Computed values

At the HSE06 on r²SCAN geometries level, an O atom (bonded to 1 In and 2 Ga at 1.84 to 2.05 Å) in a-InGaZnO (In:Ga:Zn = 2:1:2) (defect-free, quenched sample 6) (remark: such values missed their lab check; a learned potential made the glass; the sign means little, as η is near 1) shows a NQCC C_Q for ¹⁷O of 4.28 MHz.
At the HSE06 on r²SCAN geometries level, an O atom (bonded to 4 In; 3.17 Å from the defect) at an O vacancy (charge 0; the missing O was bonded to 3 In; nearest metals In at 1.6 Å, In at 2.0 Å, In at 2.1 Å, Zn at 3.6 Å and Zn at 3.6 Å) in amorphous oxide of In and Zn in the atomic ratio 2:1 (remark: such values missed their lab check; a learned potential made the glass; the sign means little, as η is near 1) shows a NQCC C_Q for ¹⁷O of 1.89 MHz.